First-principles data

corkite (PbFe$_3$PO$_{14}$SH$_6$)
functional: r2SCAN+U
c$_V$(298 K): 0.574 J/g·K

ZrCl$_4$ in P2/c
functional: r2SCAN+rVV10
c$_V$(298 K): 0.494 J/g·K

GaAgS$_2$ in Pna2$_1$
functional: r²SCAN
c$_V$(298 K): 0.376 J/g·K

MnAl2O4 in Imma
functional: r2SCAN+U
c$_V$(298 K): 0.710 J/g·K

MgVO$_5$As in P2$_1$2$_1$2$_1$
functional: r²SCAN
c$_V$(298 K): 0.622 J/g·K

ZnBa$_2$Sb$_2$ in Cmc2$_1$
functional: r2SCAN+rVV10
c$_V$(298 K): 0.210 J/g·K

La2MgS4 in Pnma
functional: r2SCAN+rVV10
c$_V$(298 K): 0.374 J/g·K

NH$_8$F$_5$ in I4$_1$/a
functional: r2SCAN+rVV10
c$_V$(298 K): 1.50 J/g·K

KPH$_2$S$_2$ in C2/c
functional: r²SCAN
c$_V$(298 K): 0.729 J/g·K

CaZn(TeO3)2 in C2/c
functional: r2SCAN+rVV10
c$_V$(298 K): 0.431 J/g·K

CaMo$_3$B$_4$O$_{12}$ in C2
functional: r2SCAN+U
c$_V$(298 K): 0.560 J/g·K

PtBa$_3$Se$_2$ in Immm
functional: r2SCAN+rVV10
c$_V$(298 K): 0.192 J/g·K